## Na3Tm2InSe6 (C2/m), Mg on Tm's site
r²SCAN+rVV10 with HSE06 band edges results
remark: further charges may be stable; 4f levels left out
acceptor ionization energy (0/−): 0.36 eV
(0/−) level's depth below the conduction band minimum: 1.84 eV